Q: What does DFT (PBE) give for AsKLi2 (#59)?
A: The density is 2.23 g/cm³, the energy above competing phases is -8 meV/atom and the cohesive energy is 2.36 eV/atom.

Task: estimate the r2SCAN+U+rVV10 result for Br5MnW (#12).
Answer: density 5.04 g/cm³ and energy above competing phases 55 meV/atom

Q: What does DFT (r2SCAN) give for Mg2O6RuSc (#2)?
A: The density is 4.42 g/cm³, the energy above competing phases is 55 meV/atom and the cohesive energy is 5.57 eV/atom.

Task: estimate the vdW-DF3-opt2 result for P4Se5S (Cm).
Answer: density 3.70 g/cm³ and energy above competing phases 40 meV/atom

Q: What does DFT (PBEsol) give for MgTa3C4 (Pm-3m)?
A: The density is 11.73 g/cm³ and the states at Fermi level is 0.27 per eV per atom.

Q: What does r2SCAN+rVV10 give for Li7SbTe2 (#139)?
A: The density is 3.43 g/cm³, the energy above competing phases is 18 meV/atom and the cohesive energy is 2.89 eV/atom.

Q: What does DFT (PBE) give for Ce3InP (#221)?
A: The density is 6.02 g/cm³, the energy above competing phases is 203 meV/atom, the cohesive energy is 4.33 eV/atom and the states at Fermi level is 1.87 per eV per atom.

Task: estimate the r2SCAN+rVV10 result for Al2BiO6Sb (#173).
Answer: density 5.70 g/cm³, energy above competing phases 39 meV/atom and cohesive energy 5.36 eV/atom

Task: estimate the DFT (r2SCAN) result for Fe2Te2Tl (#65).
Answer: density 7.37 g/cm³, energy above competing phases 39 meV/atom and cohesive energy 3.34 eV/atom

Task: estimate the r2SCAN+rVV10 result for CsMo3Te6 (#2) (spin-restricted).
Answer: density 6.04 g/cm³, cohesive energy 3.83 eV/atom and states at Fermi level 0.179 per eV per atom

Task: estimate the r2SCAN+U result for MgO4SiV (#74).
Answer: density 4.09 g/cm³ and energy above competing phases 29 meV/atom

Q: What does DFT (r2SCAN) give for BaMo3N2O3 (#53)?
A: The density is 7.43 g/cm³, the energy above competing phases is 40 meV/atom, the cohesive energy is 5.78 eV/atom and the states at Fermi level is 0.31 per eV per atom.

Q: What does r2SCAN+U give for CaCrNa2O4 (#31)?
A: The density is 2.94 g/cm³ and the energy above competing phases is 90 meV/atom.

Task: estimate the DFT (r2SCAN) result for Ba4KNb3O12 (#229) (spin-restricted).
Answer: density 5.84 g/cm³ and cohesive energy 6.10 eV/atom

Q: What does DFT (r2SCAN) give for NiPtSi2Y (#129)?
A: The density is 8.23 g/cm³, the cohesive energy is 5.76 eV/atom and the states at Fermi level is 0.485 per eV per atom.

Q: What does r2SCAN+rVV10 give for thallium fluoride (#57)?
A: The density is 9.07 g/cm³, the energy above competing phases is -239 meV/atom and the cohesive energy is 3.51 eV/atom.
When it is measured, the density is 8.36 g/cm³ (293 K) and the cohesive energy is 582 kJ/mol, or 3.02 eV per atom (heats of formation).

Q: What does DFT (r2SCAN) give for barium manganate(V) (#166)?
A: The density is 5.34 g/cm³, the energy above competing phases is -63 meV/atom and the cohesive energy is 5.28 eV/atom.
Measurements on it find a density of 5.25 g/cm³.

Q: What does DFT (r2SCAN) give for BiCSm3 (#63)?
A: The density is 8.59 g/cm³, the energy above competing phases is 26 meV/atom and the states at Fermi level is 0.69 per eV per atom.

Q: What does DFT (r2SCAN) give for YBeScO4 (Pnma)?
A: The density is 4.22 g/cm³, the energy above competing phases is 22 meV/atom and the cohesive energy is 6.92 eV/atom.

Task: estimate the r2SCAN+rVV10 result for cadmium phosphide (#224).
Answer: density 5.65 g/cm³, energy above competing phases 198 meV/atom, cohesive energy 2.14 eV/atom and states at Fermi level 0.03 per eV per atom
In experiments on Cd3P2 (P42/nmc), the density is 5.6 g/cm³ (300 K, X-ray).

Q: What does DFT (r2SCAN) give for K2SnAs2 (Ibam)?
A: The density is 3.39 g/cm³, the energy above competing phases is 4 meV/atom and the cohesive energy is 2.68 eV/atom.

Task: estimate the DFT (r2SCAN) result for FeNi3 (P63/mmc).
Answer: density 8.90 g/cm³, energy above competing phases 21 meV/atom, cohesive energy 4.76 eV/atom and states at Fermi level 0.65 per eV per atom

Task: estimate the DFT (PBE) result for Ca2CoNi3 (#166).
Answer: density 5.58 g/cm³, energy above competing phases 47 meV/atom, cohesive energy 3.95 eV/atom and states at Fermi level 0.85 per eV per atom

Task: estimate the DFT (PBE) result for VCrP (Pnma).
Answer: density 6.15 g/cm³, energy above competing phases -16 meV/atom, cohesive energy 4.98 eV/atom and states at Fermi level 0.93 per eV per atom